Simulation summary

[DFT-PBE] rhombohedral lanthanum iron oxide, (0001)-plane biaxial strain: -1.5%: net moment = 0.0 μB/atom; vs lab value: unstrained LaFeO3 (orthorhombic perovskite, Pnma): saturation moment per atom = 0.0088 μB (single crystal, in a saturating field, weak ferromagnetic moment of canted antiferromagnet)
[DFT-PBEsol] NdAuAl (P63/mmc): net moment = 1.1 μB/atom
[DFT (LDA)] Fe2Mn3Ni3 (P-4m2), with the lattice vectors of Fe2Pt3Ni3: net moment = 1.9 μB/atom
[DFT-PBEsol] tetragonal perovskite monostrontium ruthenate (I4/mcm), +1.5% strain applied along the [100] axis: net moment = 0.3 μB/atom; vs lab value: unstrained SrRuO3 (orthorhombic): saturation moment per atom = 0.28 μB (low temperature)
[DFT-PBE] Co6P3V2 (Pmmn): net moment = 0.0 μB/atom
[DFT-PBE] Cr3CuN (P-4m2), on the lattice of Cr3AgN: net moment = 0.0 μB/atom
[DFT-PBEsol] CHgRu3 (Pm-3m), -1% strain applied along the [110] axis (remark: doubtful): net moment = 0.0 μB/atom
[DFT-HSE06] CdCl4Mn, freestanding sheet, ε_biax = +2.4% in plane: net moment = 0.8 μB/atom
[DFT-PBE] A15 vanadium-gallium, +0.75% strain applied along the [001] axis: net moment = 0.2 μB/atom
[DFT-PBEsol] manganese gallium oxide (MnGa2O4) (Fd-3m), -3% strain applied along the [110] axis: net moment = 0.0 μB/atom
[DFT-PBEsol] Fe2Ni3Pt3 (P4mm): net moment = 1.1 μB/atom
[DFT-r2SCAN] NbO8Ti2V (Cmm2): net moment = 0.2 μB/atom